DFT results

Calculations on orthorhombic Lu3LaSe4F4 in Imm2, no. 44 with HSE06 (remark: doubtful: the cell and its end members may not have kept one structure) yield an energy of mixing from LuSeF and LaSeF in the Cmcm structure of 25.92 meV/atom.